Calculations on a free-standing (101) slab of tetragonal (P42/nmc) HfO₂ with 5 cation layers ((a, b, c) = (3.6, 3.6, 5.2) Å for indexing, 2:1 F-for-O exchange on both faces, 2 O replaced per face per 45 Å² cell) with r2SCAN+rVV10 (remark: not checked against measurements; it may have no barrier to the lower form; only metastable; the k-mesh can miss a band edge) yield a mean ionization potential (IP) of the top and bottom surfaces of 9.23 eV, an electron affinity χ (two-surface average) of 3.86 eV and a calculated E_g (counting any surface states) of 5.37 eV. Calculations on a free-standing (101) film of 6 cation layers cut from tetragonal (P42/nmc) HfO2 (indexed on a 3.6 × 3.6 × 5.2 Å cell, bare, doped with 2 La for Hf and 1 O vacancy per 45 Å² cell, dopants in the outermost cation layer) with r2SCAN+rVV10 (remark: not checked against measurements; the doped film is only metastable; the k-mesh can miss a band edge) yield an ionization energy of the surface near the dopants of 6.64 eV, an ionization potential on the side away from the dopants of 7.16 eV, a surface electron affinity on the side of the slab closer to the dopants of 2.08 eV, a far-side electron affinity of 2.60 eV and a calculated E_g (counting any surface states) of 4.56 eV. Calculations on a (101̄0) slab in vacuum with 6 cation layers cleaved from bulk wurtzite GaN (space group P6_3mc) ((2×1) surface cell of 33 Å², 2 H₂O adsorbed per side) with one-shot HSE06 on r2SCAN+rVV10 orbitals and geometries (remark: this method missed its lab check; sensitive to the arrangement of H; the k-mesh can miss a band edge) yield an ionisation energy from the bulk band edge (mean of both faces) of 6.98 eV. Calculations on a free-standing (100) film of 8 cation layers cut from antipolar orthorhombic (Pbca) Hf0.5Zr0.5O2 (indexed on a 10.0 × 5.2 × 5.1 Å cell, Hf and Zr in alternate planes, bare) with r2SCAN+rVV10 (remark: the same calculation in HSE06 missed its lab check; the k-mesh can miss a band edge) yield an ionisation energy from the bulk band edge (mean of both faces) of 7.82 eV. With r2SCAN+rVV10, we obtain for a free-standing (001) film of 6 cation layers cut from polar orthorhombic (Pca21) ZrO2 (polar axis c, 1×2 cell, with 3 × (OH⁻ added on the positive face and H⁺ added on the negative face) per 53 Å² cell) (remark: not checked against measurements; sensitive to the arrangement of H; the k-mesh can miss a band edge) a surface ionization energy at the positive end of the polarization of 6.98 eV, an ionization potential (IP) of the negative polar face of 6.46 eV, an electron affinity χ of the positively poled surface of 2.87 eV, an electron affinity of the negative polar surface of 2.36 eV and a calculated E_g (counting any surface states) of 4.11 eV. Calculations on a free-standing (001) film of 6 cation layers cut from β (C2/m) Ga2O3 (indexed on a 12.2 × 3.0 × 5.8 Å cell, 2×1 cell, with 1 H2O taken up on each face per 37 Å² cell) with r2SCAN+rVV10 (remark: not checked against measurements; sensitive to the arrangement of H; the k-mesh can miss a band edge) yield a mean ionization potential (IP) of the top and bottom surfaces of 6.75 eV, an electron affinity χ (two-surface average) of 4.12 eV and a calculated E_g (counting any surface states) of 2.63 eV. With HSE06 on r2SCAN+rVV10 geometries, we obtain for an unsupported (100) slab of rutile TiO₂ (space group P42/mnm) containing 5 cation layers (unpassivated) (remark: not checked against measurements; the k-mesh can miss a band edge) a mean ionization potential (IP) of the top and bottom surfaces of 8.70 eV, an electron affinity χ (two-surface average) of 5.03 eV and a calculated E_g (counting any surface states) of 3.67 eV.